FrMnBi (space group P4/nmm) | DFT-PBEsol (remark: without LO-TO splitting) | highest-frequency Γ mode without LO–TO splitting: 169 cm-1
Pb4ZnS2Se3 (space group No. 166) | DFT-PBEsol (remark: doubtful: the cell is unstable against strain in DFT) | elastic constant C44: 30.03 GPa | νH: 0.381 | aggregate compressional wave velocity VP: 3.208 km/s | S-wave velocity of the polycrystalline material: 1.406 km/s | θD from elastic constants: 161.4 K